Mg3Ga13 [Amm2] by r2SCAN => Bader volume averaged over Mg sites 6.5 Å^3, Bader volume averaged over Ga sites 20.6 Å^3
Ti$_{2}$PdCu [P4/mmm, tetragonal] by r2SCAN => 11 component of the elastic stiffness tensor in Voigt notation 173 GPa, 12 component of the elastic stiffness tensor in Voigt notation 122 GPa, 13 component of the elastic stiffness tensor in Voigt notation 131 GPa, 33 component of the elastic stiffness tensor in Voigt notation 215 GPa, 44 component of the elastic stiffness tensor in Voigt notation 84.5 GPa, 66 component of the elastic stiffness tensor in Voigt notation 75.5 GPa
NaMo(SO$_{4}$)$_{2}$ [P$\bar{3}$, trigonal] by r2SCAN+U shifted to the HSE06 gap => ordinary index n$_{o}$ at 589 nm (E ⊥ c) 1.73, refractive index along the c axis at 589 nm 1.76
Ag2CdGeTe2Se2 [C2] by r2SCAN+rVV10 => 44 component of the elastic stiffness tensor in Voigt notation 18.8 GPa, 55 component of the elastic stiffness tensor in Voigt notation 12.3 GPa, 66 component of the elastic stiffness tensor in Voigt notation 19.3 GPa, 15 component of the elastic stiffness tensor in Voigt notation -2.7 GPa, 25 component of the elastic stiffness tensor in Voigt notation 1.5 GPa, 35 component of the elastic stiffness tensor in Voigt notation 7.2 GPa